DFT results

BiSb₃S₄Se₂ (No. 8) | PET-OMat-S+D3(BJ) (machine-learned potential) | GH: 18.06 GPa | Young's modulus E in the Hill approximation: 46.03 GPa | highest zone-center phonon frequency of the computed cell: 264.8 1/cm | Hill-averaged Poisson ratio: 0.275
Sc₂Ni₂GeSi (No. 187) | PET-OMat-S (machine-learned potential) | cell volume per atom: 15.4 Å³/atom
CdPb3SSeTe2 (Cm) | DFT (PBEsol) | lowest zone-center optical phonon frequency (negative if imaginary): 30.75 1/cm
Mg₂CdPt₃Zn₂ (No. 71) | HSE06 hybrid DFT | calculated band gap: 0.00 eV